First-principles data

Task: estimate the PBEsol result for intermetallic Ir<sub>7</sub>In (#225).
Answer: arithmetic mean of the Voigt and Reuss shear moduli 184.4 GPa, Hill Young's modulus E<sub>H</sub> 467.7 GPa, elastic stiffness c11 515.8 GPa, elastic stiffness c12 247.2 GPa, elastic stiffness c44 227.9 GPa and Poisson's ratio (Voigt–Reuss–Hill average) 0.269

Q: What does PBEsol give for SrMn<sub>2</sub>F<sub>6</sub> (strontium manganese fluoride) (#162)?
A: The arithmetic mean of the Voigt and Reuss shear moduli is 21.79 GPa, the Hill Young's modulus E<sub>H</sub> is 58.92 GPa, the elastic stiffness c11 is 101.2 GPa, the elastic stiffness c12 is 61.16 GPa, the elastic stiffness c13 is 55.58 GPa and the elastic stiffness c33 is 69.44 GPa.

Task: estimate the PBEsol result for SrCuSF (#129).
Answer: arithmetic mean of the Voigt and Reuss shear moduli 38.33 GPa, Hill Young's modulus E<sub>H</sub> 98.61 GPa, elastic stiffness c11 146.4 GPa, elastic stiffness c12 36.39 GPa and elastic stiffness c13 55.69 GPa

Q: What does MACE-MPA-0 (machine-learned potential) give for Ir2Co4PtGeSi4 (I4mm)?
A: The arithmetic mean of the Voigt and Reuss shear moduli is 59.25 GPa, the Hill Young's modulus E<sub>H</sub> is 162.9 GPa, the elastic stiffness c11 is 333.7 GPa, the elastic stiffness c12 is 155.2 GPa, the elastic stiffness c13 is 168.6 GPa and the elastic stiffness c33 is 291.7 GPa.

Task: estimate the MACE-MPA-0 (machine-learned potential) result for intermetallic CrRu<sub>2</sub>Ir<sub>6</sub> (#12).
Answer: arithmetic mean of the Voigt and Reuss shear moduli 192.7 GPa, Hill Young's modulus E<sub>H</sub> 492.8 GPa, Poisson's ratio (Voigt–Reuss–Hill average) 0.279, aggregate compressional wave velocity V<sub>P</sub> 5.835 km s⁻¹, transverse sound velocity v<sub>t</sub> of the polycrystalline aggregate 3.231 km s⁻¹ and θ<sub>D</sub> from elastic constants 443.9 K

Q: What does PET-MAD-S 1.6 (machine-learned potential) give for FrKGaAgCl<sub>6</sub> (#216)?
A: The arithmetic mean of the Voigt and Reuss shear moduli is 15.74 GPa, the Hill Young's modulus E<sub>H</sub> is 40.82 GPa, the elastic stiffness c11 is 56.54 GPa, the elastic stiffness c12 is 21.86 GPa, the elastic stiffness c44 is 14.76 GPa and the Poisson's ratio (Voigt–Reuss–Hill average) is 0.296.

Q: What does PET-MAD-S 1.6 (machine-learned potential) give for intermetallic Pt<sub>3</sub>Ag<sub>5</sub> (#65)?
A: The arithmetic mean of the Voigt and Reuss shear moduli is 37.16 GPa, the Hill Young's modulus E<sub>H</sub> is 101.9 GPa, the structural energy difference relative to the R-3m form is 26.08 meV/atom, the Poisson's ratio (Voigt–Reuss–Hill average) is 0.371, the aggregate compressional wave velocity V<sub>P</sub> is 3.573 km s⁻¹ and the transverse sound velocity v<sub>t</sub> of the polycrystalline aggregate is 1.617 km s⁻¹.

Task: estimate the PET-OMat-S (machine-learned potential) result for Mg<sub>2</sub>CdAs<sub>2</sub>O<sub>8</sub> (#2).
Answer: arithmetic mean of the Voigt and Reuss shear moduli 32.25 GPa, Hill Young's modulus E<sub>H</sub> 83.56 GPa, Poisson's ratio (Voigt–Reuss–Hill average) 0.295, aggregate compressional wave velocity V<sub>P</sub> 5.173 km s⁻¹, transverse sound velocity v<sub>t</sub> of the polycrystalline aggregate 2.787 km s⁻¹ and θ<sub>D</sub> from elastic constants 389.0 K

Task: estimate the SevenNet-l3i5 (machine-learned potential) result for La3TaSe7 (Cmcm).
Answer: arithmetic mean of the Voigt and Reuss shear moduli 15.17 GPa, Hill Young's modulus E<sub>H</sub> 40.30 GPa, Poisson's ratio (Voigt–Reuss–Hill average) 0.329, aggregate compressional wave velocity V<sub>P</sub> 3.121 km s⁻¹, transverse sound velocity v<sub>t</sub> of the polycrystalline aggregate 1.577 km s⁻¹ and θ<sub>D</sub> from elastic constants 172.4 K

Task: estimate the BEEF-vdW result for KBa2O6I (Fm-3m).
Answer: arithmetic mean of the Voigt and Reuss shear moduli 27.59 GPa, Hill Young's modulus E<sub>H</sub> 73.04 GPa, elastic stiffness c11 152.5 GPa, elastic stiffness c12 27.31 GPa and elastic stiffness c44 14.77 GPa

Task: estimate the PET-OMat-S (machine-learned potential) result for MgHf<sub>2</sub>B<sub>6</sub> (magnesium hafnium boride) (#191) (in the MgTi<sub>2</sub>B<sub>6</sub> lattice).
Answer: arithmetic mean of the Voigt and Reuss shear moduli 274.9 GPa, Hill Young's modulus E<sub>H</sub> 641.6 GPa, elastic stiffness c11 699.3 GPa, elastic stiffness c12 128.2 GPa, elastic stiffness c13 147.2 GPa and elastic stiffness c33 645.2 GPa

Task: estimate the MACE-MPA-0 (machine-learned potential) result for BaMoPO6 (P312).
Answer: arithmetic mean of the Voigt and Reuss shear moduli 40.05 GPa, Hill Young's modulus E<sub>H</sub> 105.6 GPa, elastic stiffness c11 219.9 GPa, elastic stiffness c12 120.8 GPa, elastic stiffness c13 39.26 GPa and elastic stiffness c33 117.1 GPa

Q: What does PBEsol give for MgCdHg<sub>2</sub>Te<sub>4</sub> (magnesium cadmium mercury telluride) (#121)?
A: The arithmetic mean of the Voigt and Reuss shear moduli is 13.23 GPa, the Hill Young's modulus E<sub>H</sub> is 35.76 GPa, the elastic stiffness c11 is 50.94 GPa, the elastic stiffness c12 is 35.32 GPa and the elastic stiffness c13 is 34.71 GPa.

Q: What does MACE-MPA-0 (machine-learned potential) give for CsRb<sub>3</sub>Gd<sub>4</sub>Se<sub>8</sub> (cesium rubidium gadolinium selenide) (#166)?
A: The arithmetic mean of the Voigt and Reuss shear moduli is 21.85 GPa, the Hill Young's modulus E<sub>H</sub> is 53.98 GPa, the elastic stiffness c11 is 69.14 GPa, the elastic stiffness c12 is 17.22 GPa, the elastic stiffness c13 is 18.44 GPa and the elastic stiffness c33 is 60.02 GPa.

Task: estimate the PET-OMAD-S (machine-learned potential) result for CdHg<sub>3</sub>S<sub>2</sub>TeSe (#44) (Imm2 ordering, 100% unlike pairs).
Answer: arithmetic mean of the Voigt and Reuss shear moduli 13.83 GPa, Hill Young's modulus E<sub>H</sub> 38.05 GPa, highest Γ-point phonon frequency of the simulation cell 252.3 1/cm, ΔE vs. Amm2 order -8.254 meV/atom, Poisson's ratio (Voigt–Reuss–Hill average) 0.376 and aggregate compressional wave velocity V<sub>P</sub> 3.096 km s⁻¹

Task: estimate the PET-OMat-S (machine-learned potential) result for PdPbS (palladium lead sulfide) (#29) (in the PdSnS lattice).
Answer: arithmetic mean of the Voigt and Reuss shear moduli 27.65 GPa, Hill Young's modulus E<sub>H</sub> 76.63 GPa, Poisson's ratio (Voigt–Reuss–Hill average) 0.386, aggregate compressional wave velocity V<sub>P</sub> 3.938 km s⁻¹, transverse sound velocity v<sub>t</sub> of the polycrystalline aggregate 1.698 km s⁻¹ and θ<sub>D</sub> from elastic constants 210.6 K

Task: estimate the SevenNet-0 (machine-learned potential) result for Rb<sub>2</sub>Li<sub>2</sub>SeTe (#99).
Answer: arithmetic mean of the Voigt and Reuss shear moduli 9.36 GPa, Hill Young's modulus E<sub>H</sub> 23.55 GPa, elastic stiffness c11 30.17 GPa, elastic stiffness c12 9.96 GPa, elastic stiffness c13 11.86 GPa and elastic stiffness c33 20.56 GPa

Task: estimate the PET-OMAD-S (machine-learned potential) result for SrAg6Si2 (P4/mmm) (on the lattice of CaAg6Si2).
Answer: arithmetic mean of the Voigt and Reuss shear moduli 36.56 GPa, Hill Young's modulus E<sub>H</sub> 98.15 GPa, elastic stiffness c11 142.1 GPa, elastic stiffness c12 68.31 GPa, elastic stiffness c13 95.45 GPa and elastic stiffness c33 135.4 GPa

Task: estimate the MACE-MPA-0 (machine-learned potential) result for Sc<sub>2</sub>InO (scandium indium oxide) (#166).
Answer: arithmetic mean of the Voigt and Reuss shear moduli 51.52 GPa, Hill Young's modulus E<sub>H</sub> 131.7 GPa, elastic stiffness c11 182.2 GPa, elastic stiffness c12 74.01 GPa, elastic stiffness c13 57.27 GPa and elastic stiffness c33 154.6 GPa

Task: estimate the PET-OMat-S (machine-learned potential) result for Ru2VO6 (P42/mnm) (on the lattice of Ta2VO6).
Answer: arithmetic mean of the Voigt and Reuss shear moduli 62.72 GPa, Hill Young's modulus E<sub>H</sub> 155.0 GPa, elastic stiffness c11 145.7 GPa, elastic stiffness c12 46.26 GPa, elastic stiffness c13 77.06 GPa and elastic stiffness c33 224.0 GPa

Q: What does rVV10 give for AlSe (aluminum selenide) (#186) (in the GaSe lattice)?
A: The arithmetic mean of the Voigt and Reuss shear moduli is 19.05 GPa, the Hill Young's modulus E<sub>H</sub> is 48.18 GPa, the elastic stiffness c11 is 85.64 GPa, the elastic stiffness c12 is 24.38 GPa and the elastic stiffness c13 is 14.19 GPa.

Q: What does rev-vdW-DF2 give for TiSe<sub>5</sub> (titanium selenide) (#63)?
A: The arithmetic mean of the Voigt and Reuss shear moduli is 14.19 GPa, the Hill Young's modulus E<sub>H</sub> is 36.81 GPa and the Poisson's ratio (Voigt–Reuss–Hill average) is 0.298.

Task: estimate the PET-OMat-S (machine-learned potential) result for Mn4Al (I4/m).
Answer: arithmetic mean of the Voigt and Reuss shear moduli 96.15 GPa, Hill Young's modulus E<sub>H</sub> 246.8 GPa, elastic stiffness c11 312.1 GPa, elastic stiffness c12 104.0 GPa, elastic stiffness c13 151.5 GPa and elastic stiffness c33 271.9 GPa

Task: estimate the r2SCAN result for intermetallic Sc<sub>2</sub>PtGa (#123) (remark: doubtful: differences from other cells or methods may come from unequal k-meshes, smearings or other settings).
Answer: arithmetic mean of the Voigt and Reuss shear moduli 46.47 GPa, Hill Young's modulus E<sub>H</sub> 122.2 GPa, elastic stiffness c11 153.3 GPa, elastic stiffness c12 107.9 GPa, elastic stiffness c13 82.42 GPa and elastic stiffness c33 144.0 GPa

Q: What does SevenNet-l3i5 (machine-learned potential) give for Ba<sub>3</sub>NiN<sub>2</sub>O (#123)?
A: The arithmetic mean of the Voigt and Reuss shear moduli is 21.79 GPa, the Hill Young's modulus E<sub>H</sub> is 57.94 GPa, the elastic stiffness c11 is 86.60 GPa, the elastic stiffness c12 is 42.10 GPa, the elastic stiffness c13 is 37.71 GPa and the elastic stiffness c33 is 103.2 GPa.

Task: estimate the PET-MAD-S 1.6 (machine-learned potential) result for NbAsO5 (P4/nmm).
Answer: arithmetic mean of the Voigt and Reuss shear moduli 53.80 GPa, Hill Young's modulus E<sub>H</sub> 135.8 GPa, elastic stiffness c11 253.5 GPa, elastic stiffness c12 53.89 GPa, elastic stiffness c13 54.40 GPa and elastic stiffness c33 101.2 GPa

Q: What does MACE-MPA-0 (machine-learned potential) give for SrZn2Ga2 (P4/nmm)?
A: The arithmetic mean of the Voigt and Reuss shear moduli is 26.82 GPa, the Hill Young's modulus E<sub>H</sub> is 67.10 GPa, the elastic stiffness c11 is 81.71 GPa, the elastic stiffness c12 is 15.28 GPa, the elastic stiffness c13 is 34.73 GPa and the elastic stiffness c33 is 72.39 GPa.

Task: estimate the PET-OMat-S (machine-learned potential) result for intermetallic TiCu<sub>2</sub>Ga (#225).
Answer: arithmetic mean of the Voigt and Reuss shear moduli 42.70 GPa, Hill Young's modulus E<sub>H</sub> 115.6 GPa, elastic stiffness c11 150.9 GPa, elastic stiffness c12 121.6 GPa, elastic stiffness c44 84.12 GPa and Poisson's ratio (Voigt–Reuss–Hill average) 0.353

Task: estimate the MACE-MPA-0 (machine-learned potential) result for intermetallic Co<sub>2</sub>Ag<sub>3</sub>Cu<sub>2</sub> (#12).
Answer: arithmetic mean of the Voigt and Reuss shear moduli 31.72 GPa, Hill Young's modulus E<sub>H</sub> 86.62 GPa, Poisson's ratio (Voigt–Reuss–Hill average) 0.365, aggregate compressional wave velocity V<sub>P</sub> 4.001 km s⁻¹, transverse sound velocity v<sub>t</sub> of the polycrystalline aggregate 1.844 km s⁻¹ and θ<sub>D</sub> from elastic constants 253.9 K

Task: estimate the r²SCAN+D3(BJ) result for Mo2VReS8 (Imm2).
Answer: arithmetic mean of the Voigt and Reuss shear moduli 41.28 GPa, Hill Young's modulus E<sub>H</sub> 100.5 GPa and Poisson's ratio (Voigt–Reuss–Hill average) 0.217

Task: estimate the PBEsol result for YBrClI (P-1).
Answer: arithmetic mean of the Voigt and Reuss shear moduli 7.99 GPa, Hill Young's modulus E<sub>H</sub> 19.93 GPa, Poisson's ratio (Voigt–Reuss–Hill average) 0.247, aggregate compressional wave velocity V<sub>P</sub> 2.292 km s⁻¹ and transverse sound velocity v<sub>t</sub> of the polycrystalline aggregate 1.328 km s⁻¹

Q: What does MEAM (force field) give for intermetallic Fe<sub>4</sub>CoNi<sub>15</sub> (#123)?
A: The arithmetic mean of the Voigt and Reuss shear moduli is 93.61 GPa, the Hill Young's modulus E<sub>H</sub> is 240.6 GPa, the elastic stiffness c11 is 281.1 GPa, the elastic stiffness c12 is 139.2 GPa, the elastic stiffness c13 is 139.0 GPa and the elastic stiffness c33 is 282.2 GPa.